r²SCAN gives V4SiTe8 (F-43m) (remark: doubtful; without LO-TO splitting) a highest zone-center phonon frequency of 294 cm⁻¹.

PET-OMat-S (machine-learned potential) gives cubic Hf-Ru-Pd compound Hf₂RuPd (Fm3̄m, No. 225) (remark: without LO-TO splitting) a highest zone-center phonon frequency of 143 cm⁻¹.

LDA gives hexagonal strontium iridium boride (SrIr₃B₂) (P6/mmm, No. 191) (remark: without LO-TO splitting) a highest zone-center phonon frequency of 659 cm⁻¹.

r²SCAN gives rhombohedral Cd₂Be₂S₃Se (R3m, No. 160) (-1% [11̄00] uniaxial strain) (remark: without LO-TO splitting) a highest zone-center phonon frequency of 615 cm⁻¹.

BEEF-vdW gives L12 TiRh₃ (remark: without LO-TO splitting) a highest zone-center phonon frequency of 215 cm⁻¹.

rev-vdW-DF2 predicts that cubic Ca-Ag-Cd compound Ca₂AgCd (Fm3̄m, No. 225) (remark: without LO-TO splitting) has a highest zone-center phonon frequency of 187 cm⁻¹.

HSE06 predicts that tetragonal Ti-Zr compound Ti₄Zr (I4/m, No. 87) (remark: without LO-TO splitting) has a highest zone-center phonon frequency of 241 cm⁻¹.

HSE06 predicts that CdPd5As (P4/mmm) (remark: without LO-TO splitting) has a highest zone-center phonon frequency of 233 cm⁻¹.

PBEsol predicts that InGa2AlO6 (R-3) (at 10 GPa) (remark: without LO-TO splitting) has a highest zone-center phonon frequency of 726 cm⁻¹.

PBEsol gives tetragonal YScOSe₂ (P4/nmm, No. 129) (remark: without LO-TO splitting) a highest zone-center phonon frequency of 533 cm⁻¹.

MEAM (force field) predicts that L12 FePd₃ (at 5 GPa) (remark: without LO-TO splitting) has a highest zone-center phonon frequency of 212 cm⁻¹.

PBEsol gives orthorhombic zirconium tantalum carbide (ZrTa₂C) (Cmmm, No. 65) (remark: without LO-TO splitting) a highest zone-center phonon frequency of 749 cm⁻¹.

HSE06 predicts that Na2MgSiS4 (I-42m) (remark: without LO-TO splitting) has a highest zone-center phonon frequency of 528 cm⁻¹.

HSE06 predicts that orthorhombic Al₂In₂N₂PAs (Pmm2, No. 25) (+1% isotropic strain within the (100) plane) (remark: without LO-TO splitting) has a highest zone-center phonon frequency of 548 cm⁻¹.

PBEsol gives Sr2PtPd3 (R-3m) (-1.6% biaxial strain in the (10-10) plane) (remark: without LO-TO splitting) a highest zone-center phonon frequency of 231 cm⁻¹.

HSE06 gives LaCd5 (P6/mmm) (remark: without LO-TO splitting) a highest zone-center phonon frequency of 170 cm⁻¹.